Calculated properties

formula & symmetry & system & functional & remark & result \\
\hline
SiH$_{4}$ bound to the silicon-terminated (10$\bar{1}$1) face of hexagonal-phase MoSi$_{2}$ & - & - & rev-vdW-DF2 & this method missed its lab check on binding energies & ΔG of adsorption at 200 °C and a pressure of 10 Pa, harmonic adsorbate model 0.68 eV; ΔG of adsorption at 300 °C and a pressure of 10 Pa, harmonic adsorbate model 0.85 eV; ΔG of adsorption at 400 °C and a pressure of 10 Pa, harmonic adsorbate model 1.02 eV \\
fcc Ag & - & point defect Ta$_{Ag}$ & r2SCAN & the same calculation in PBEsol missed its lab check & V$_{rel}$ 0.3 Å³; formation energy sensitivity to equibiaxial tensile strain in the (111) plane, ∂E$_{form}$/∂ε -2 meV/%; strain derivative of the defect formation energy under uniaxial tension along [100] 0 meV/% \\
gaseous Fe(C4H6)(CO)3 & - & name: (butadiene)tricarbonyliron & ωB97X-D3(BJ) & - & Fe partial atomic charge (Hirshfeld) 0.00 e; Hirshfeld charge on the butadiene ligand -0.01 e; algebraically smallest Hirshfeld charge of an individual carbon monoxide ligand -0.01 e; highest net charge on an individual carbonyl ligand from Hirshfeld population analysis 0.01 e \\
wurtzite GaN with 4.17% Zn and 4.17% Hf on the cation sublattice & - & stress-free, one quasi-random Ga44Zn2Hf2N48 cell & r2SCAN+rVV10 & - & (Z*$_{11}$ + Z*$_{22}$)/2 of N, mean, with axis 3 along c -2.65 e; mean c-axis Born effective charge of N -2.80 e \\
bare (100) face of TiN & - & N atom (bonded to 2 C, and to Ti of the surface) of intact adsorbed pyridine, coverage 0.86 per nm² & PBEsol ΔSCF on r2SCAN+rVV10 geometries & not checked against measurements & core-level N 1s binding-energy shift (relative to N bonded to 2 C in gaseous pyridine, after adding the adsorbate-free surface's work function) -3.83 eV \\
TaSi2 & P6222 & interstitial C & r2SCAN + defect scattering theory & not checked against measurements & Δρ$_{0}$,avg/c in the dilute limit 51.6 μΩ cm per at.%; residual resistivity increase per at.% of defects along [100], dilute limit 57.4 μΩ cm per at.%; residual resistivity increase per at.% of defects along [001], dilute limit 40.0 μΩ cm per at.% \\
non-crystalline InGaZnO$_{4}$ formed by cooling at 3 kelvin per picosecond & - & 96 O atoms, defect-free, quenched sample 8 & r2SCAN & not checked against measurements; a learned potential made the glass & initial-state O 1s BE shift vs. the overall O mean, averaged over the 4 atoms with 2 Ga and 1 Zn nearest neighbors 0.17 eV; initial-state O 1s BE shift vs. the overall O mean, averaged over the 3 atoms with 1 Ga and 2 Zn nearest neighbors -0.07 eV; initial-state O 1s BE shift vs. the overall O mean, averaged over the 4 atoms with 1 Ga and 3 Zn nearest neighbors -0.22 eV; initial-state O 1s BE shift vs. the overall O mean, averaged over the 3 atoms with 2 In and 1 Ga nearest neighbors 0.11 eV; initial-state O 1s BE shift vs. the overall O mean, averaged over the 3 atoms with 2 In and 2 Ga nearest neighbors -0.16 eV; mean initial-state O 1s BE of the 16 atoms with a first shell of 2 In, 1 Ga and 1 Zn minus that of all O atoms 0.18 eV \\
1,3-cyclohexadiene molecule adsorbed on the (111) surface of molybdenum & - & chd: 1,3-cyclohexadiene & rev-vdW-DF2 & this method missed its lab check on binding energies & ΔG of adsorption at 200 °C and a pressure of 10 Pa, harmonic adsorbate model -1.18 eV; ΔG of adsorption at 300 °C and a pressure of 10 Pa, harmonic adsorbate model -0.90 eV; ΔG of adsorption at 400 °C and a pressure of 10 Pa, harmonic adsorbate model -0.62 eV \\
the gas-phase ion-pair formation e⁻ + WO2(OMe)2 → WO2(OMe)⁻ + OCH3⁺ (rearranged) + e⁻ & - & - & r2SCAN-D4//ωB97X-D3(BJ) & not checked against measurements & 0 K thermochemical limit for the reaction 10.14 eV \\
fragmentation of surface-bound Al(N(CH$_{3}$)$_{2}$)3Br into Al(N(CH$_{3}$)$_{2}$)2Br and N(CH$_{3}$)$_{2}$ adsorbates on the aluminum-terminated (110) face of Al$_{3}$Ta & - & - & optB88-vdW//rev-vdW-DF2 & the same calculation in rev-vdW-DF2 missed its lab check; the barrier may be too low, as DFT didn't follow the whole path & E$_{a}$ from the adsorbed reactant 0.32 eV \\
β-Si3N4(0001) with 6.0 NH2 and 6.0 NH per nm² & - & reaction Hf-N-H* + AlMe3 → Hf-N-AlMe2* + CH4 (next cycle's ligand exchange; following N-H* + HfCl4 → N-HfCl3* + HCl and then N-HfCl3* + NH3 → N-HfCl2(NH2)* + HCl and then N-HfCl2(NH2)* + NH3 → N-HfCl(NH2)2* + HCl and then N-HfCl(NH2)2* + NH3 → N-Hf(NH2)3* + HCl; the grafted Hf is bonded to one N and two NH2 of the surface), 1.50 nm² cell & r2SCAN+rVV10 & - & product-state bond length of the newly formed Al–N bond 1.86 Å \\
gas-phase reaction TiCl4 + HF → TiFCl3 + HCl & - & - & transition-state theory on r2SCAN-D4//PBE0-D3(BJ) & not checked against measurements; the barrier from the reactants' complex may be much higher & base-10 logarithm of the per-molecule reaction rate in s⁻¹ at 200 °C and p(co-reactant) = 100 Pa 1.4; base-10 logarithm of the per-molecule reaction rate in s⁻¹ at 300 °C and p(co-reactant) = 100 Pa 1.7; base-10 logarithm of the per-molecule reaction rate in s⁻¹ at 400 °C and p(co-reactant) = 100 Pa 2.0 \\
Ru(0001) fully covered with fcc-site H & - & surface Ru atom (bonded to 2 H and 9 Ru; level with the adsorbate-free surface's top heavy atom) beside reacted CF (turned into CHF (with H from the slab, on Ru)), coverage 0.99 per nm² & r2SCAN+rVV10 & other products may be lower & r(Ru-H) 1.95 Å; d$_{min}$(Ru–Ru) 2.56 Å; longest Ru-Ru bond distance 2.70 Å \\
NbCl⁻ formation by electron attachment to gas-phase NbOCl with loss of a neutral oxygen atom & - & - & B2GP-PLYP-D3(BJ)//ωB97X-D3(BJ) & not checked against measurements; a ground state's spin is unsure & 0 K thermochemical limit for the reaction 6.76 eV \\
Al$_{2}$O$_{3}$ on a 4H-SiC(0001) substrate & - & C atom (bonded to 3 Si at 1.87 to 1.90 Å and 1 Al at 1.99 Å; 3.0 Å from the defect's centre; 0.8 Å into the 4H-SiC from the interface at the C face (000-1) of 4H-SiC) at a C dangling bond (backed by three Si) (charge 0; spin moment 1 μB; 1.1 Å into the 4H-SiC from the interface at the C face (000-1) of 4H-SiC) in a stack & HSE06 & one small model of the interface & IAO atomic charge of carbon in the electronic ground state -1.08 e \\
t-Hf$_{0.5}$Zr$_{0.5}$O$_{2}$ (112) slab in vacuum (P42/nmc, 8 cation layers) & - & indexed on a 3.6 × 3.6 × 5.2 Å cell, Hf and Zr in alternate planes, at +3% biaxial strain, bare & r2SCAN+rVV10 & not checked against measurements; it may have no barrier to the lower form; only metastable & magnitude of the lateral cation–anion polar displacement at the film's mid-thickness 0.038 Å; abs. OOP polar displacement, cations vs. anions, film center 0.000 Å \\
gas-phase reaction CoCp(cod) + NH3 → Co(NH2)(cod) + CpH & - & cod: 1,5-cyclooctadiene & r2SCAN-D4//PBE0-D3(BJ) & not checked against measurements; the saddle lies below the separated products; the products need a change of spin; the barrier from the reactants' complex may be much higher & ΔH‡ (298 K), one step, relative to separated reactants 196.6 kJ mol⁻¹ \\
adsorbed manganese cluster of 2 atoms on single-layer WSe$_{2}$ & - & lowest form found, unreacted with the surface & HSE06+D3(BJ)//r2SCAN+rVV10 & the same calculation in r2SCAN+rVV10 missed its lab check & per-atom dissociation energy of the supported cluster into isolated adatoms 0.31 eV; energy required to detach a single atom from the cluster onto the bare surface as an isolated adatom 0.62 eV; mean adsorption energy per atom relative to free atoms (positive = exothermic) 0.75 eV \\
one added water molecule (whole or as two hydroxyls) in amorphous In-Zn oxide (In:Zn = 1:1) & - & at a site beside a void where it rests at charge 0 as two hydroxyls, with O bonded to Zn at 1.99 Å, Zn at 2.12 Å, Zn at 2.47 Å, and O bonded to Zn at 2.02 Å, In at 2.22 Å, Zn at 2.36 Å & DD-PBE0 & a learned potential made the glass; not checked against measurements, and a related check on crystals missed; one site in one model & reaction energy for dissociation of the molecule into two hydroxyls -0.84 eV \\
elementary step CH$_{3}$NC* + O* → CH$_{2}$NC* + OH* on Cu(111) & - & - & harmonic transition-state theory on optB88-vdW//rev-vdW-DF2 & the same calculation in rev-vdW-DF2 missed its lab check on barriers & log10 of the forward rate constant in s⁻¹ at 200 °C, per site at unit coverages 6.9; log10 of the forward rate constant in s⁻¹ at 300 °C, per site at unit coverages 7.8; log10 of the forward rate constant in s⁻¹ at 400 °C, per site at unit coverages 8.4; log10 k$_{b}$ (s⁻¹ per site, unit coverages) at 300 °C 10.0 \\
C at the coincidence interface of Ir(111) with TiN(001) & - & one solute atom per 1.02 nm², matched at 16:11 surface cells, rotated by 4.3°, TiN strained by 3.6% and 0.3% & PBEsol & the same calculation in r2SCAN missed its lab check; an idealized interface, with no sites tried inside the TiN & Δ(2γ_int) per solute atom in the Rice-Wang model, solute on the Ir fracture surface (negative = embrittling) 0.26 eV \\
gaseous (1,3-cyclohexadiene)(methylcyclopentadienyl)iridium (Ir(MeCp)(chd)) & - & C atom (bonded to 2 H and 2 C; one of 2 alike), isolated molecule & r2SCAN on r2SCAN+rVV10 geometries & - & atoms-in-molecules (AIM) charge on C in the ground state 0.05 e; QTAIM charge of C in the presence of the core hole, including the hole's charge -1.09 e \\
3C-SiC & F$\bar{4}$3m & O$_{C}$–V$_{C}$ center, in its lowest form at each charge & r2SCAN & not checked against measurements & algebraically smallest eigenvalue of P$_{ij}$, the elastic dipole tensor, in the 0 charge state (positive if the crystal expands) -26.2 eV; second-largest principal component of the elastic dipole tensor for charge state 0 (positive if the defect expands the lattice) 4.6 eV; highest principal component of the elastic dipole tensor, P$_{max}$ (charge state 0, positive for expansion of the host) 16.1 eV \\
wurtzite AlN doped with 25% La on the cation sites, with the dopants aligned in continuous columns along the c axis & - & stress-free, Al36La12N48 cell & HSE06 & the same calculation in r2SCAN+rVV10 missed its lab check & electromechanical coupling coefficient k_t² 1.7 % \\
gas-phase reaction B(NEtMe)3 + H2O → B(NEtMe)2(OH) + HNEtMe & - & - & transition-state theory on ωB97M-V//PBE0-D3(BJ) & not checked against measurements; the barrier from the reactants' complex may be much higher & base-10 logarithm of the per-molecule reaction rate in s⁻¹ at 200 °C and p(co-reactant) = 100 Pa -8.7; base-10 logarithm of the per-molecule reaction rate in s⁻¹ at 300 °C and p(co-reactant) = 100 Pa -6.8; base-10 logarithm of the per-molecule reaction rate in s⁻¹ at 400 °C and p(co-reactant) = 100 Pa -5.4 \\
In-Ga-Zn oxide (amorphous, 1:3:2 metal atomic ratio) & - & O atom (bonded to 1 In and 2 Ga at 1.84 to 2.12 Å), defect-free, quenched sample 3 & LAK on r2SCAN geometries & such values missed their lab check; a learned potential made the glass & nuclear quadrupole coupling constant C_Q of ¹⁷O 5.24 MHz \\
monoclinic (P21/c) ZrO$_{2}$ with La on 6.25% and Si on 3.12% of cation sites and compensating vacancies on 1.56% of O sites & - & stress-free, one quasi-random Zr29La2SiO63 cell & r2SCAN+rVV10 & the monoclinic phase is strongly distorted & effective coordination number of La 6.5; mean bond length around La 2.375 Å; effective coordination number of Zr 6.4; mean bond length around Zr 2.134 Å; effective coordination number of Si 4.0; mean bond length around Si 1.663 Å \\
AlN (wurtzite), La content 8.33% of all cation sites, La in alternate (0001) layers only & - & stress-free, Al44La4N48 cell, lowest unconstrained path found for polarization reversal in 48 formula units & HSE06 on r2SCAN+rVV10 geometries & not checked against measurements & transition-state energy for polarization switching, relative to the initial polar state 71.2 meV per formula unit \\
an O vacancy holding one H in amorphous Ga-Zn oxide (Ga:Zn = 1:5) & - & charge -1, with H bonded to Zn at 1.68 Å, Zn at 1.74 Å, and 2.58 Å from the nearest O & r2SCAN & a learned potential made the glass; this method's wavenumbers just missed their lab check & harmonic ν$_{max}$ of H 1449 1/cm; Bader charge of the hydrogen atom -0.46 e \\
the gas-phase ion-pair formation e⁻ + PPhCl2 → PCl2⁻ + Ph⁺ + e⁻ & - & - & PBE0-D3(BJ)//ωB97X-D3(BJ) & not checked against measurements & 0 K thermochemical limit for the reaction 10.07 eV \\
amorphous WO$_{3}$ with 4.1 OH/nm² (model of the native oxide on W) & - & reaction [C4H12NSi]H* + MoCl5 → [C4H12NSi]MoCl4* + HCl at a full inhibitor layer of bis(dimethylamino)dimethylsilane (bound by SiMe2(NMe2)2 + 2 H* → SiC4H13N* + C2H7N; 2.0 per nm²), less one molecule per cell,, 1.46 nm² cell & HSE06-D3(BJ)//r2SCAN+rVV10 & not checked against measurements; from a constrained structure, not a true saddle; one patch of a glass that a learned potential made & saddle-point energy relative to the isolated reactants 1.55 eV; E$_{TS}$ − E$_{IS}$, with the adsorbed state as initial state (IS) 3.41 eV \\
dissociative attachment process e + Co(O)H → O⁻ + CoH in the gas phase & - & - & CCSD(T)//ωB97X-D3(BJ) & not checked against measurements; some of this molecule's thresholds have a large triples correction; spin-contaminated & 0 K thermochemical limit for the reaction 2.89 eV \\